First-principles data

[PBEsol] SnCd4Se5 in I-4: frequency of the lowest Γ-point optical mode (negative values denote imaginary frequencies) = 37.34 cm^-1, average ε_∞ = 8.327, long-wavelength refractive index n_∞ averaged over polarisation directions = 2.886
[r2SCAN] CaCr2As2 in P-3m1, no. 164 (remark: not the ground state): frequency of the lowest Γ-point optical mode (negative values denote imaginary frequencies) = 102.6 cm^-1
[r2SCAN] AgCuHgSnSe4 in I-4: frequency of the lowest Γ-point optical mode (negative values denote imaginary frequencies) = 25.61 cm^-1, lattice thermal conductivity (κ_xx + κ_yy + κ_zz)/3 at 300 K = 0.989 W/m-K, c-axis lattice thermal conductivity at 300 K = 0.906 W/m-K, average κ_L at 300 K (isotopically pure) = 0.992 W/m-K
[rVV10] GeTe in Cmcm, no. 63: frequency of the lowest Γ-point optical mode (negative values denote imaginary frequencies) = 27.49 cm^-1